First-principles data

Q: What does r²SCAN with independent particles and HSEsol's gap, at long wavelengths give for Al3 As3 S1 Zn1 in Pmn2_1, orthorhombic (gap: own, wavelength: 589, thickness: 500)?
A: The n(0) (IPA) is 2.76 and the long-wavelength birefringence in the independent-particle approximation is 0.020.

Task: estimate the r²SCAN+rVV10 with independent particles and HSE06's gap, at long wavelengths result for Mo1 O8 Ti1 W1 in P2_1, monoclinic (gap: HSE06, wavelength: 589, thickness: 500).
Answer: n(0) (IPA) 2.43 and long-wavelength birefringence in the independent-particle approximation 0.182

Q: What does r²SCAN+U with independent particles and r²SCAN+U's gap, at long wavelengths give for La2 Mn1 Ni1 O6 in P2_1/c, monoclinic (gap: own, wavelength: 413, thickness: 200)?
A: The n(0) (IPA) is 2.54 and the long-wavelength birefringence in the independent-particle approximation is 0.035.

Q: What does r²SCAN with independent particles and r²SCAN's gap, at long wavelengths give for rutile TiO2 (gap: own, wavelength: 589, thickness: 500)?
A: The n(0) (IPA) is 2.65 and the long-wavelength birefringence in the independent-particle approximation is 0.210.
As measured, it has a refractive index of 2.616 (rutile, at 589 nm, lower of two principal indices) and a size of the birefringence of 0.275 (rutile, at 589 nm).

Q: What does r²SCAN with independent particles and G0W0's gap, at long wavelengths give for LiLuMg18Se16S4 in P3m1 (gap: G0W0, wavelength: 589, thickness: 500)?
A: The n(0) (IPA) is 2.27 and the long-wavelength birefringence in the independent-particle approximation is 0.002.

Task: estimate the r²SCAN with independent particles and HSE06's gap, at long wavelengths result for As4 Br2 Cl4 F7 K3 O1 in P1, triclinic (gap: HSE06, wavelength: 589, thickness: 500).
Answer: n(0) (IPA) 1.64 and long-wavelength birefringence in the independent-particle approximation 0.298

Q: What does r²SCAN+U with independent particles and r²SCAN+U's gap, at long wavelengths give for Fe2 Mg1 O6 Pd1 in R3, rhombohedral (gap: own, wavelength: 589, thickness: 200)?
A: The n(0) (IPA) is 2.86 and the long-wavelength birefringence in the independent-particle approximation is 0.014.

Q: What does r²SCAN with independent particles and HSE06's gap, at long wavelengths give for Hg1 Lu2 S4 in Fd-3m, cubic (gap: HSE06, wavelength: 589, thickness: 500)?
A: The n(0) (IPA) is 2.54 and the long-wavelength birefringence in the independent-particle approximation is 0.000.

Task: estimate the r²SCAN with independent particles and HSE06's gap, at long wavelengths result for Li3 Ni4 Sb7 Sc4 Zn3 in Imm2, orthorhombic (gap: HSE06, wavelength: 193, thickness: 500).
Answer: n(0) (IPA) 4.12 and long-wavelength birefringence in the independent-particle approximation 0.014

Q: What does r²SCAN with independent particles and HSE06's gap, at long wavelengths give for As2 Ba2 Ca1 F4 Mg2 in I4/mmm, tetragonal (gap: HSE06, wavelength: 193, thickness: 500)?
A: The n(0) (IPA) is 2.26 and the long-wavelength birefringence in the independent-particle approximation is 0.039.

Task: estimate the r²SCAN with independent particles and G0W0's gap, at long wavelengths result for I1 O6 Si3 in C2/m, monoclinic (gap: G0W0, wavelength: 589, thickness: 500).
Answer: n(0) (IPA) 1.47 and long-wavelength birefringence in the independent-particle approximation 0.088

Q: What does r²SCAN with independent particles and HSE06's gap, at long wavelengths give for Ge6 La3 N11 in P4bm, tetragonal (gap: HSE06, wavelength: 589, thickness: 500)?
A: The n(0) (IPA) is 2.27 and the long-wavelength birefringence in the independent-particle approximation is 0.041.

Task: estimate the r²SCAN+U with independent particles and r²SCAN+U's gap, at long wavelengths result for Cu1 O1 in C2/c, monoclinic (gap: own, wavelength: 589, thickness: 30).
Answer: n(0) (IPA) 2.72 and long-wavelength birefringence in the independent-particle approximation 0.500
In experiments on Cu1 O1 (tenorite, C2/c), the refractive index is 2.63 (at 589 nm, single value given for biaxial crystal) and the size of the birefringence is 0.54 (single crystal).

Task: estimate the r²SCAN with independent particles and G0W0's gap, at long wavelengths result for Al1 O4 Sb1 in Cmmm, orthorhombic (gap: G0W0, wavelength: 589, thickness: 500).
Answer: n(0) (IPA) 1.82 and long-wavelength birefringence in the independent-particle approximation 0.071

Q: What does r²SCAN with independent particles and HSEsol's gap, at long wavelengths give for HgZnAs4 in Pc (gap: own, wavelength: 1064, thickness: 500)?
A: The n(0) (IPA) is 3.42 and the long-wavelength birefringence in the independent-particle approximation is 0.102.

Task: estimate the r²SCAN+U with independent particles and r²SCAN+U's gap, at long wavelengths result for hematite (Fe2O3) (gap: own, wavelength: 310, thickness: 200).
Answer: n(0) (IPA) 2.53 and long-wavelength birefringence in the independent-particle approximation 0.152
Experiment gives it a refractive index of 3.22 (hematite, at 589 nm) and a size of the birefringence of 0.28 (haematite, at 589 nm).

Q: What does r²SCAN with independent particles and HSE06's gap, at long wavelengths give for Ge2 Hg1 O7 Si2 in P-1, triclinic (gap: HSE06, wavelength: 589, thickness: 500)?
A: The n(0) (IPA) is 1.75 and the long-wavelength birefringence in the independent-particle approximation is 0.276.

Task: estimate the r²SCAN+rVV10 with independent particles and HSE06's gap, at long wavelengths result for Mg1 P4 Te1 in Pc, monoclinic (gap: HSE06, wavelength: 589, thickness: 500).
Answer: n(0) (IPA) 2.91 and long-wavelength birefringence in the independent-particle approximation 0.510

Q: What does r²SCAN with independent particles and HSE06's gap, at long wavelengths give for Dy1 La1 O5 S2 Ti2 in I4mm, tetragonal (gap: HSE06, wavelength: 589, thickness: 500)?
A: The n(0) (IPA) is 2.39 and the long-wavelength birefringence in the independent-particle approximation is 0.024.

Q: What does r²SCAN with independent particles and HSE06's gap, at long wavelengths give for Fe2CoAs2P4 in P21/c (gap: HSE06, wavelength: 248, thickness: 500)?
A: The n(0) (IPA) is 4.23 and the long-wavelength birefringence in the independent-particle approximation is 0.190.

Q: What does r²SCAN with independent particles and HSE06's gap, at long wavelengths give for hexagonal InGaO3 in P63/mmc (gap: HSE06, wavelength: 589, thickness: 500)?
A: The n(0) (IPA) is 1.94 and the long-wavelength birefringence in the independent-particle approximation is 0.022.

Task: estimate the r²SCAN with independent particles and G0W0's gap, at long wavelengths result for LiCa3Mg5P5S in P3m1 (gap: G0W0, wavelength: 589, thickness: 500).
Answer: n(0) (IPA) 2.43 and long-wavelength birefringence in the independent-particle approximation 0.027